r²SCAN gives H_i defect in amorphous In-Si-Zn oxide, cation ratio In:Si:Zn = 3:1:2 (mean over O sites coordinated by 1 In and 3 Zn) (remark: a learned potential made the glass; not checked against measurements) an energy relative to the average O site (charge +1) of -0.22 eV.